We ran r2SCAN+rVV10//rev-vdW-DF2 on RuO4(a) → RuO3(a) + O(a) on the Ru(10-15) surface with a preadsorbed oxygen density of 8.9 atoms/nm² (cell cross-section 1.35 nm^2) (remark: the same calculation in rev-vdW-DF2 missed its lab check on clean surfaces' barriers; the barrier may be too high, as the path starts above the reactants' lowest state; the layer rearranges into a higher form than its reference, and a lower one may exist; the search may have missed a lower arrangement of the layer; the saddle is mainly another motion than the bond's breaking) and found that its energy of the activated complex relative to the reactant in the gas phase is -3.71 eV and its change in transition-state energy from the clean surface, with both energies relative to the gas is 3.54 eV.

We ran r2SCAN+rVV10 on the etch step HBr(g) → Br (on 1 Hf) + H (on 1 O) (HBr splitting its H-Br bond, starting over Hf and O) on fluorinated monoclinic HfO2(001), with 7.6 bridging F per nm² (1.06 nm² cell) (remark: the surface is metastable, as it has a lower form) and found that its ZPVE correction to the adsorption energy before reaction is 0.02 eV and its change in zero-point energy from the separated reactants to the product is 0.15 eV.

When the etch step (*O)2SiF2 + HF(g) + HF(g) → (*O)SiF3 + *OH + HF(g) (HF breaking the Si-O back bond, with a second HF as the proton's relay; once the site has reacted with 1 HF) on a-SiO2 (1.4 free OH nm⁻²) (1.45 nm² slab cell, reaction at the Si with starting bonds of 1.58 and 1.58 Å to F and 1.59 and 1.60 Å to O, of which the 1.60 Å one is cleaved) is calculated with HSE06-D3(BJ)//r2SCAN+rVV10 (remark: not checked against measurements; a better way to the gas may need less; one patch of a glass that a learned potential made; one site of one small amorphous model; the surface is metastable, as it has a lower form), the E_des of the gaseous product is 0.45 eV.

We ran HSE06+rVV10 on r2SCAN+rVV10 geometries on one Ru atom on free-standing pristine monolayer 1T-PtS2 (remark: the same calculation in r2SCAN+rVV10 missed its lab check; may not be converged) and found that its depth of the deepest binding site below the free-atom energy (positive if bound) is 3.03 eV and its E_TS (through-sheet penetration, free atom = 0) is -1.01 eV.

We ran RPBE on r2SCAN geometries on ruthenium impurity atoms dissolved in MoP in P-6m2 (Δμ_i ≤ 0 and vacancy E_f ≥ 0 as the only bounds on the rich limits, no limits from other compounds) (remark: the same calculation in r2SCAN missed its lab check; this route is in doubt) and found that its equilibrium activation energy for diffusion by the Mo vacancy mechanism, relative to its most stable site (Mo-rich limit) is 5.65 eV, its Mo-rich equilibrium activation enthalpy of diffusion via V_P, with its most stable site as the zero of energy is 4.65 eV, its P-rich equilibrium activation enthalpy of diffusion via V_Mo, with its most stable site as the zero of energy is 4.40 eV and its equilibrium activation energy for diffusion by the P vacancy mechanism, relative to its most stable site (P-rich limit) is 8.42 eV.

When the gas-phase dissociative electron attachment e⁻ + SnCl2(OMe) → SnCl2 + OCH3⁻ is calculated with B2GP-PLYP-D3(BJ)//ωB97X-D3(BJ) (remark: not checked against measurements), the E_th (thermochemical, 0 K) is -0.22 eV.

We ran LC-ωPBE-D3(BJ)/SMD//B3LYP-D4 on the aqueous cleavage of the Si-N bond of SiF3-NH2 (a cluster model of silicon nitride) by H3PO4 (3 further explicit waters, etchant at 1 mol/L, associative path) (remark: this method missed its lab check; no saddle was found, so a constrained structure stands in for it) and found that its free energy of the Si–O bond-forming transition state TS1 relative to the isolated reactants at 25 °C is 31.4 kJ mol⁻¹.

We ran r2SCAN+rVV10 on RuO4 adsorbed on a full inhibitor layer of benzotriazole (bound by benzotriazole + NH2* → C6H4N3* + NH3; 3.4 per nm²), less one molecule per cell, on amorphous Si3N4 with 4.3 NH2 and 4.3 NH per nm² (1.16 nm² cell) (remark: not checked against measurements; one patch of a glass that a learned potential made; the slab has a lower form) and found that its energy of molecular adsorption, with negative values meaning bound is -0.70 eV.

When the gas-phase dissociative electron attachment e⁻ + InMe(CF3) → In(CF3) + CH3⁻ is calculated with B2GP-PLYP-D3(BJ)//ωB97X-D3(BJ) (remark: not checked against measurements), the E_th (thermochemical, 0 K) is 0.89 eV.

We ran DD-PBE0 on r2SCAN geometries on an extra Al atom in amorphous HfO2 (charge +3, mean over cells) (remark: not checked against measurements; a learned potential made the glass; may be too low, as a lower state was found; a lower path may be missing) and found that its E_m for migration 10 Å away from the lowest-energy site is 3.80 eV.

We ran B2GP-PLYP-D3(BJ)//ωB97X-D3(BJ) on the gas-phase dissociation As(tBu)Cl2 → AsCl2 + tBu (remark: not checked against measurements) and found that its bond dissociation energy at 0 K is 2.49 eV.

We ran PBEsol on polar orthorhombic (Pca21) HfO2 with Mg on 3.12% of the cation sites and compensating vacancies on 1.56% of the O sites ((111) film at -1% biaxial strain, one quasi-random Hf31MgO63 cell, uniform polarization reversal through the tetragonal structure) (remark: not checked against measurements) and found that its polarization switching barrier is 64.8 meV per formula unit, its ΔE(reversed − initial), same dopant site occupancy is 10.1 meV per formula unit and its spontaneous polarization P_s (half the switched charge along c) is 52.1 μC/cm².

We ran DD-PBE0 on O-vacancy defect in low-density a-InGaZnO4 (4.75 g cm⁻³) (structure 7, 168 atoms per cell) (remark: a learned potential made the glass; not checked against measurements) and found that its minimax barrier for long-range diffusion starting at the lowest-energy site, charge state +2 is 1.65 eV.

We ran r2SCAN-D4/SMD//B3LYP-D4 on the aqueous reaction H2O + GaCl2(SbH2)(H2O) → GaCl2(OH)(H2O) + SbH3 (undissociated molecules at 1 mol/L in pure water, no explicit solvent) (remark: checked against only a few measurements) and found that its reaction Gibbs energy Δ_rG at 25 °C is 7.2 kJ mol⁻¹.

When the gas-phase dissociative electron attachment e⁻ + SiH2Br → SiH2⁻ + Br is calculated with CCSD(T)//ωB97X-D3(BJ) (remark: not checked against measurements), the E_th (thermochemical, 0 K) is 1.86 eV.

When single Zn atom on freestanding graphene with a divacancy whose 4 edge carbons each bind a single H is calculated with rev-vdW-DF2 on r2SCAN+rVV10 geometries (remark: the same calculation in r2SCAN+rVV10 missed its lab check), the depth of the deepest binding site below the free-atom energy (positive if bound) is 0.15 eV, the E_TS (through-sheet penetration, free atom = 0) is 2.73 eV, the energy of the most strongly bound site measured from the adatom state on the pristine sheet is -0.03 eV and the energy relative to an adatom on the pristine sheet at the transition state for passing through is 2.86 eV.